First-principles data

* tetragonal yttrium dicarbide (I4/mmm), (0 0 1) surface, 12.3 Å thick film: MS0 (remark: doubtful: it includes the strain energy of another functional's geometry) surface formation energy 1.05 J m⁻²
* Co$_{2}$PdNi (P-6m2), (11-20) surface, 3.8 Å thick film: EAM (force field) surface formation energy 2.02 J m⁻²
* GaAl$_{3}$P$_{2}$As$_{2}$ (P3m1), (11-20) surface, 7.9 Å thick film: r2SCAN meta-GGA surface formation energy 0.80 J m⁻²
* MgTaN$_{2}$ (I4$_{1}$/amd), (1 0 1) surface, 7.7 Å thick film: MACE-MPA-0 (machine-learned potential) surface formation energy 2.01 J m⁻²
* BaZn$_{2}$Bi$_{2}$ (P-3m1), (10-11) surface, 10.8 Å thick film: HSE06 hybrid DFT (remark: doubtful: it includes the strain energy of another functional's geometry) surface formation energy 0.23 J m⁻²
* SnS (P212121), (010) surface, 14.8 Å film: HISS (remark: doubtful: it includes the strain energy of another functional's geometry) surface formation energy 0.30 J m⁻²
* MgHg$_{2}$Zn$_{2}$Se$_{5}$ (I-4m2), (1 0 0) surface, 8.3 Å thick film: MACE-MPA-0 (machine-learned potential) surface formation energy 0.24 J m⁻²
* RhPd (P3m1), (11-20) surface, 5.4 Å film: PET-OMat-S (machine-learned potential) surface formation energy 1.90 J m⁻²
* W$_{6}$Ag (R-3), (11-20) surface, 11.9 Å thick film: vdW-DF-cx (remark: doubtful: it includes the strain energy of another functional's geometry) surface formation energy 4.42 J m⁻²
* WMo$_{2}$Ge$_{4}$Si$_{2}$ (Fmm2), (0 1 0) surface, 12.1 Å thick film: MACE-MPA-0 (machine-learned potential) surface formation energy 1.53 J m⁻²
* MgLaNi$_{2}$Ga$_{2}$ (P-3m1), (11-20) surface, 8.4 Å thick film: HSE06 hybrid DFT (remark: doubtful: it includes the strain energy of another functional's geometry) surface formation energy 1.29 J m⁻²
* Rh$_{2}$Co$_{3}$Ni (P3m1), (11-20) surface, 7.7 Å thick film: SevenNet-0 (machine-learned potential) surface formation energy 2.07 J m⁻²
* Sr$_{3}$PdP$_{4}$ (Immm), (0 1 0) surface, 13.6 Å thick film: HISS (remark: doubtful: it includes the strain energy of another functional's geometry) surface formation energy 1.01 J m⁻²
* NiBi2O6 (P42/mnm), (001) surface, 9.8 Å film: DFT-LDA (remark: doubtful: it includes the strain energy of another functional's geometry) surface formation energy 1.18 J m⁻²
* MgVN$_{2}$ (R-3m), (10-10) surface, 6.7 Å thick film: DFT (PBEsol) surface formation energy 2.59 J m⁻²
* YNi2In (P63/mmc), (10-10) surface, 11.3 Å film: rMS-RPBEl (remark: doubtful: it includes the strain energy of another functional's geometry) surface formation energy 1.60 J m⁻²
* Fe8Ga (I4/mmm), (110) surface, 6.0 Å film: BEEF-vdW (remark: doubtful: it includes the strain energy of another functional's geometry) surface formation energy 2.57 J m⁻²
* Ti$_{2}$Mo$_{3}$ (C2/m), (1 0 0) surface, 6.3 Å thick film: WC (remark: doubtful: it includes the strain energy of another functional's geometry) surface formation energy 2.54 J m⁻²
* SrRuPF (P4/nmm), (1 0 0) surface, 10.0 Å thick film: vdW-DF3-opt1 (remark: doubtful: it includes the strain energy of another functional's geometry) surface formation energy 1.43 J m⁻²
* MoRh4Pt4 (I4/mmm), (100) surface, 16.3 Å film: DFT-LDA (remark: doubtful: it includes the strain energy of another functional's geometry) surface formation energy 2.89 J m⁻²
* FeRhAl2 (P4/mmm), (110) surface, 8.2 Å film: DFT (PBEsol) surface formation energy 2.37 J m⁻²
* cadmium(II) oxide (P6$_{3}$/mmc), (0001) surface, 4.7 Å thick film: HSE06 hybrid DFT surface formation energy 0.49 J m⁻²; vs measured: CdO (Fm-3m): mean surface energy = 0.5 J/m² (rough surface enthalpy from heat of dissolution of powder, heat of solution calorimetry)
* Ca$_{3}$IrIn$_{3}$Ge$_{2}$ (P-62m), (10-10) surface, 6.3 Å thick film: r²SCAN+SOC (remark: doubtful: it includes the strain energy of another functional's geometry) surface formation energy 1.00 J m⁻²
* VPd (P4/nmm), (0 0 1) surface, 11.9 Å thick film: PET-OMat-S (machine-learned potential) surface formation energy 1.39 J m⁻²